Simulation summary

crystal & symmetry & system & theory & remark & result \\
\hline
HfMoTe2SeS & #164 & temperature: 300, bands: hse06 & derived from Boltzmann transport at a constant relaxation time (r2SCAN's bands fitted to HSE06's, with spin-orbit coupling), and from Boltzmann transport with scattering in proportion to the density of states (r2SCAN's bands fitted to HSE06's, with spin-orbit coupling) & - & Seebeck coefficient without doping at 300 K on which both models agree -148 μV/K \\
LiCaPbInSe4 & Imma & - & DFT-r2SCAN & - & formation energy -1.19 eV/atom \\
Bi2Sb2Te & #166 & - & r2SCAN+rVV10 & - & plasma frequency along a 8.50 eV; plasma frequency along b 8.50 eV; plasma frequency along c 9.25 eV; highest plasma frequency of any direction 9.25 eV \\
Ag4CdP12 & Pbcn & - & DFT-r2SCAN & - & net magnetic moment 0.00 μB/atom \\
Li6TaTe4I3 & #146 & temperature: 300 & Boltzmann equation in the hybrid HSE06 & - & mean lattice thermal conductivity at 300 K by the Boltzmann equation in HSE06 1.22 W/(m K); lattice thermal conductivity in its worst direction at 300 K by the Boltzmann equation in HSE06 1.21 W/(m K); ratio of the best direction's lattice thermal conductivity to the worst's at 300 K by the Boltzmann equation in HSE06 1.01; mean width of the phonons, as a share of their frequency, in HSE06 at 300 K 4.3 %; share of the lattice thermal conductivity that is tunnelling between modes at 300 K by the Boltzmann equation in HSE06 9.75 % \\
Mo3FeNi2N & Fd-3m & - & DFT-r2SCAN & - & shear modulus 120 GPa; Young's modulus 311 GPa \\
MnVO4 & #12 & - & r2SCAN+U & without LO-TO splitting & highest zone-center phonon frequency 972 cm-1 \\
NaYCd2S4 & #164 & - & DFT-r2SCAN & - & shear modulus 20 GPa; Young's modulus 53 GPa \\